{"compound": "In2GaP3", "space_group": "P21", "method": "r2SCANh", "calculated maximum gap around the Fermi energy [eV]": 1.763, "calculated energy gap between occupied and unoccupied states [eV]": 1.763}
{"compound": "In₂B₅N₇", "space_group": "Cm, #8", "method": "HSE", "calculated maximum gap around the Fermi energy [eV]": 1.683, "calculated energy gap between occupied and unoccupied states [eV]": 1.683}